Simulation summary

Task: estimate the r2SCAN + Boltzmann transport with a constant mean free path result for L21 InPd2Sc (relaxed using the r2SCAN functional) (remark: not checked against measurements; the lattice has imaginary phonons at 295 K in one or more functionals).
Answer: Δρ_⊥/ρ_0 (orbital, averaged over three axes, Bλ = 100 T·nm) 0.93 %, Δρ_⊥/ρ_0 (orbital, averaged over three axes, Bλ = 1000 T·nm) 28 %, ordinary (orbital) longitudinal magnetoresistance averaged over three axes at a field–mean-free-path product of 100 T nm 0.32 % and ordinary (orbital) longitudinal magnetoresistance averaged over three axes at a field–mean-free-path product of 1000 T nm 8.7 %

Q: What does rev-vdW-DF2 on r2SCAN+rVV10 geometries give for the reaction Ti-O + H2O → Ti-OH + H-O of one molecule with one Ti-O bond in amorphous TiO2 (at one 1.92 Å bond picked as typical, with the attacked Ti bonded to 6 O, and the leaving O to 3 Ti at angles of 97° and 155° to the bond) (remark: the same calculation in r2SCAN+rVV10 missed its lab check on reaction energies; a learned potential made the glass; other bonds change too; the search is unsure in glasses with a metal; the attacked bond doesn't fully break)?
A: The E(product) − E(empty glass) − E(free molecule) is 0.47 eV.

Q: What does PBE0-D3(BJ) give for the gas-phase reaction GeCl3(Me-amd) → GeCl2(Me-amd) + Cl (Me-amd: N,N'-dimethylacetamidinato)?
A: The Ge-Cl internuclear distance to the outgoing ligand in the undissociated reactant is 2.199 angstrom, the sum of Wiberg-Mayer bond orders to the leaving ligand is 0.75, the compliance-based force constant of the bond that breaks is 186 N/m, the net Bader charge on the leaving group in the reactant is -0.59 e and the electronic dissociation energy to frozen fragments is 393 kJ/mol.

Q: What does transition-state theory on HSE06-D3(BJ)//r2SCAN+rVV10 give for the etch step (*NH)2(*O)SiF + H2O(g) → (*NH)2SiF(OH) + *OH (H2O breaking the Si-O back bond; NH in place of two of the site's O neighbours) on SiO2(101) surface in the α-cristobalite phase with a silanol number of 4.9 OH/nm² (single silanols) (A_cell = 1.63 nm²) (remark: r2SCAN+rVV10 missed its lab check on barriers)?
A: The log₁₀[r(1 Torr, 25 °C)/s⁻¹] for reaction from the gas phase (r per free site) is -20.8, the log₁₀[r(1 Torr, 250 °C)/s⁻¹] for reaction from the gas phase (r per free site) is -11.1, the log₁₀[r(1 Torr, 600 °C)/s⁻¹] for reaction from the gas phase (r per free site) is -5.8, the log10 of the rate constant in s⁻¹ for passage from the adsorbed state through the TS at 25 °C is -20.5, the log10 of the rate constant in s⁻¹ for passage from the adsorbed state through the TS at 250 °C is -6.6 and the log10 of the rate constant in s⁻¹ for passage from the adsorbed state through the TS at 600 °C is 0.8.